First-principles data

According to DFT-r2SCAN, Sr2AgSi3 (Fmmm) has a 4d-projected electron count per Ag site in the occupied bands of 9.8, a barycentre of the filled part of the Ag 4d band referenced to the Fermi energy of -5.62 eV, a 3p-projected electron count per Si site in the occupied bands of 3.5 and a barycentre of the filled part of the Si 3p band referenced to the Fermi energy of -2.89 eV.